Calculated properties

hydroxylated m-HfO2(001) with 7.6 bridging OH/nm², band of the bend of OH bonded to two Hf (the 2nd highest in wavenumber of 4 such; one mode per cell) at the reacting site after the step O-H* + O-HfCl3* → (O)2HfCl2* + HCl (earlier: HfCl4 binds at O-H and loses Cl as HCl; one surface proton had also moved), 1.1 nm² surface cell | rev-vdW-DF2 (remark: not checked against measurements; the product may have lower forms) | infrared band strength per cell for out-of-plane polarisation 33 km/mol
reaction Ru(Me-amd)2(CO)2* → Ru(CH3NC(CH3)NCH2)(Me-amd)(CO)2* + H* on Ru(0001) precovered with 23.9 B per nm², 1.59 nm² cell, Me-amd: N,N'-dimethylacetamidinate | harmonic transition-state theory on optB88-vdW//rev-vdW-DF2 (remark: the same calculation in rev-vdW-DF2 missed its lab check on clean surfaces' barriers; the saddle has no imaginary mode on a rigid slab; the surface itself rearranges; the search may have missed a lower arrangement of the layer; may be too fast, as any rise to the separated fragments isn't counted) | log10 of the reaction probability per gas-surface collision at 300 °C 0.0
o-phase Hf0.5Zr0.5O2(100) on an amorphous SiO2 layer, Si atom (bonded to 3 O at 1.62 to 2.17 Å and 1 H at 1.64 Å; bonded to the added H; 0.2 Å into the amorphous SiO2 from the interface) at an O vacancy with added 2 H (charge -2; 0.1 Å into the amorphous SiO2 from the interface) in a stack | r2SCAN ΔSCF on HSE06 geometries (remark: atoms' shifts narrowly missed their lab check; one small model of the interface; the alloy is an ordered stand-in; the frozen core made Si's shifts 12% too large in test molecules) | Si 2p chemical shift from the average binding energy in the bulk-like region of the amorphous SiO2 in the absence of the defect -2.58 eV
gaseous WO2(NEtMe)2, name: bis(ethylmethylamido)dioxotungsten | binary-encounter-Bethe (BEB) theory on G0W0 levels//ωB97X-D3(BJ) (remark: not checked against measurements) | electron-impact total ionization cross section (TICS) at 10 eV 0.256 Å² | electron-impact total ionization cross section (TICS) at 12 eV 1.01 Å² | electron-impact total ionization cross section (TICS) at 15 eV 3.72 Å² | electron-impact total ionization cross section (TICS) at 20 eV 10.2 Å² | electron-impact total ionization cross section (TICS) at 30 eV 19.9 Å² | electron-impact total ionization cross section (TICS) at 50 eV 28.1 Å²
titanium nitride (TiN) (space group Fm-3m), sulfur atoms randomly occupying nitrogen lattice sites, 24% of N sites, equivalent to 12.0 per 100 total lattice sites | GGA-PBEsol | DOS at E_F 0.48 states/(eV atom)
tantalum nitride (TaN) (space group P-62m), magnesium diffusion by exchange with a vacancy, substituting for Ta, as a complex with a vacant Ta site | optB86b-vdW on r2SCAN geometries (remark: not checked against measurements; activation energies built on it missed their lab check) | migration energy in the (001) plane 3.91 eV | upper-bound activation energy for migration in three dimensions 4.11 eV | E_saddle,max (solute hops) − E_min (solute–vacancy pair) 1.57 eV
hydroxylated alpha-phase Al2O3 (0001) with 15.3 × 10¹⁴ bridging OH groups per cm², Al atom (in CH3AlClO3; bonded to C and Cl, and to 3 O of the surface) of the adsorbed product of the step O-AlMeCl* + O3 → O-AlCl(CH2-OOOH)* (earlier: AlMe2Cl monomer binds at O-H and loses Me as CH4), adsorbed at an areal density of 0.73/nm² | HSE06 ΔSCF on r2SCAN+rVV10 geometries (remark: its lab check passed, but had no case like this; the product may have lower forms) | Al 2p3/2 relative binding energy (substrate line set to zero) 0.56 eV
Co(Me-amd)2 adsorbed on Co/Si-terminated CoSi(100) precovered with 6.4 Cl per nm², 1.56 nm² cell, Me-amd: N,N'-dimethylacetamidinate | RPBE//rev-vdW-DF2 (remark: the same calculation in rev-vdW-DF2 missed its lab check on clean surfaces) | adsorption energy, with more negative values meaning stronger binding 1.35 eV
bare alpha-quartz SiO2 (0001) with a siloxane (Si–O–Si) bridged termination, surface O atom (bonded to Si, and to Hf of the adsorbate; 0.1 Å above the adsorbate-free surface's top heavy atom) beside the adsorbed product of the step HfCl4 → HfCl3* + Cl*, adsorbed at an areal density of 0.70/nm² | r2SCAN ΔSCF on r2SCAN+rVV10 geometries (remark: its lab check passed, but had no case like this; the product may have lower forms) | O 1s core-level binding energy (CLBE, from the surface's pre-adsorption vacuum level, aligned to one measured peak) 536.81 eV | O 1s relative binding energy (substrate line set to zero) -1.50 eV | O 1s XPS shift due to initial-state effects, measured from the substrate's own peak -0.82 eV | final-state contribution to the O 1s core-level shift relative to the substrate peak -0.68 eV
boron and lanthanum co-doped AlN, hexagonal BN-like polymorph with planarity enforced, 8.33% and 8.33% of cation sites respectively, zero pressure, one Al40B4La4N48 SQS | r2SCAN+rVV10 | effective number of nearest neighbors of N 3.3 | d_mean(N), bond length 1.851 Å
H-terminated Si(110) (one H per surface Si atom), recoil ejection of H from the surface, PKA: outermost H, H-Si bonds to the surface: 1, polar angle 50° from the outward normal, random unblocked azimuth, 1.25 nm² cell, 0 K | r²SCAN (remark: this method missed its lab check on differences between elements' cohesive energies) | neutral H removal energy at frozen geometry 3.49 eV
4H-silicon carbide, Ag_Si defect, 4H polytype, charge -2, spin 1/2, on the hexagonal site of Si, about C1 symmetry, nucleus: Ag with 4 C at 2.14 to 2.16 Å, part of the defect, 2.15 Å from the atom with the most spin | HSE (remark: transition-metal guests' couplings missed their lab check; the orbital term is left out, and may be large) | ¹⁰⁷Ag dipolar hyperfine coupling T (A_∥ = a_iso + 2T) -20.5 MHz